formula & symmetry & system & functional & remark & result \\
\hline
monoclinic AlZn & No. 8 & - & DFT (r2SCAN) & - & average DOS within approximately ±0.2 eV of the Fermi level 0.293 states/eV per atom; polarization-averaged intraband plasma energy 10.35 eV; ρ$_{0λ}$ averaged over transport directions 7.196 10⁻¹⁶ Ω m² \\
La2Ni2GeAs & P-6m2 & - & hybrid DFT (HSE06) & - & average DOS within approximately ±0.2 eV of the Fermi level 0.361 states/eV per atom \\
rhombohedral Al$_{5}$N$_{2}$AsSb$_{2}$ & No. 160 & - & DFT (r2SCAN) & doubtful: it relaxed to a cell whose proportions differ from the given one's by over 8% & average DOS within approximately ±0.2 eV of the Fermi level 0.177 states/eV per atom; elastic stiffness constant C$_{11}$ 10.89 GPa; elastic stiffness constant C$_{12}$ 99.81 GPa; elastic stiffness constant C$_{13}$ 60.41 GPa; elastic stiffness constant C$_{33}$ 180.1 GPa; elastic stiffness constant C$_{44}$ 24.07 GPa \\
HfMoS4 & Pm & - & rVV10 & - & average DOS within approximately ±0.2 eV of the Fermi level 0.613 states/eV per atom; G$_{H}$ 25.86 GPa; Young's modulus E in the Hill approximation 66.23 GPa; Voigt-Reuss-Hill Poisson ratio ν$_{VRH}$ 0.281 \\
Cu5Ge & C2/m & - & HISS & - & average DOS within approximately ±0.2 eV of the Fermi level 0.197 states/eV per atom \\
orthorhombic NbTaV & No. 74 & +1.5% shear deformation between [100] and [001] & DFT (r2SCAN) & - & average DOS within approximately ±0.2 eV of the Fermi level 1.256 states/eV per atom; ΔE vs. the undeformed cell 0.534 meV/atom; σ$_{shear}$ 0.668 GPa \\
Ga3AlN2Sb2 & Cmm2 & - & MGGAC & - & average DOS within approximately ±0.2 eV of the Fermi level 0.204 states/eV per atom \\
hexagonal FeGa$_{2}$Si & No. 194 & - & hybrid DFT (HSE06) & - & average DOS within approximately ±0.2 eV of the Fermi level 0.286 states/eV per atom \\